Calculations on SrCa(SO4)2 (P-3m1) with r²SCAN yield an E_f of -2.4 eV/atom.
With r²SCAN, we obtain for Sr2RuZnN (P4/mmm) an E_f of -0.4 eV/atom.
With r²SCAN, we obtain for Y3CrGa3Ge2 (P-62m) an E_f of -0.7 eV/atom.
With r²SCAN, we obtain for Tb3NiSi2 (Pnma) an E_f of -0.8 eV/atom.
With r²SCAN, we obtain for MnPd5Au6 (Cmmm) an E_f of -0.2 eV/atom.
Calculations on CuAl (Pm-3m) with r²SCAN yield an E_f of -0.2 eV/atom. In experiments on CuAl (C2/m), the formation enthalpy is -9.8 kcal/mol (298 K).
Calculations on Ca2NF (Fd-3m) with r²SCAN yield an E_f of -2.3 eV/atom.
Calculations on Ba3YSb3 (C2/c) with r2SCAN+rVV10 yield an E_f of -1.3 eV/atom.
Calculations on Na3Mn2InS6 (P-1) with r²SCAN yield an E_f of -1.1 eV/atom.
Calculations on CuNpI6 (C2/m) with r2SCAN+U+rVV10 yield an E_f of -0.7 eV/atom.
Calculations on Y2NiIrSi4 (Amm2) with r²SCAN yield an E_f of -0.9 eV/atom.
With r²SCAN, we obtain for La2Rh4PdGe3 (P-4m2) an E_f of -0.9 eV/atom.